DFT results

crystal, case, method, remark, result
Si, "V_Si-C_Si complex, charge -2, C1 but nearly Cs symmetry", HSE06 at r2SCAN's lattice, the ground state's spin is unsure, "mean bond length d_C–Si from the defect C to its 3 nearest Si atoms (64-atom host supercell, 1×1×1 k-mesh) 1.872 Å"
alpha-quartz SiO2, "Li_i-C_O complex, charge 0, C1 symmetry", RPBE at r2SCAN's lattice, further local modes may be missing, average C–Si bond length over 3 bonds to the defect C 1.845 Å